Simulation summary

r2SCAN gives an O atom (neighbours Ga at 1.84 Å (which has 4 O), Zn at 1.88 Å (4 O), Ga at 1.93 Å (5 O)) in amorphous In-Ga-Zn-O (In:Ga:Zn = 1:4:1) (non-defective cell, melt-quench realization 4) (remark: not checked against measurements; a learned potential made the glass) an initial-state O 1s binding-energy shift (relative to its element's mean in the defect-free film) of -0.28 eV.